DFT results

ωB97M-V/SMD//B3LYP-D4 run on second transition state in the aqueous cleavage of the Si-O bond of SiF3-OB(OH)3⁻ (a cluster model of borosilicate glass) by H3PO4, 3 further explicit waters, etchant at 1 mol/L, associative path; at this point: H transfer finished: Si(central)–O(leaving) Wiberg index = 0.55, IAO-derived charge of the silicon center = 2.02 e, IAO charge on the leaving O = -0.83 e
ωB97M-V/SMD//B3LYP-D4 run on third intermediate in the aqueous cleavage of the Si-O bond of SiF3-OSiH3 (a cluster model of SiO2) by H2PO4⁻, 3 further explicit waters, etchant at 1 mol/L, associative path; at this point: adduct finished: Si(central)–O(leaving) Wiberg index = 0.49, IAO-derived charge of the silicon center = 1.92 e, IAO charge on the leaving O = -0.98 e